DFT results

## Zr4PtCu (I422), +1% biaxial strain in the (100) plane
WC results
DOS within ~0.2 eV of EF: 1.133 states/eV per atom

## Ta3Zn (#223)
OFR2 results
remark: doubtful
DOS within ~0.2 eV of EF: 1.262 states/eV per atom

## WSnTe4 (#8)
rVV10 results
DOS within ~0.2 eV of EF: 0.590 states/eV per atom

## hexagonal Cr2N, ε_[0001] = -1.6%, uniaxial
GGA-PBEsol results
DOS within ~0.2 eV of EF: 0.998 states/eV per atom
energy difference ΔE with respect to the unstrained lattice: 1.897 meV atom⁻¹
uniaxial tensile stress (negative in compression): -4.208 GPa